Within DFT-r2SCAN, KAuCdS2 [P2/c] (remark: doubtful: two programs disagree under PBEsol) is found to have a mean distance from the Au site to its 2 nearest neighbours of 2.315 Å.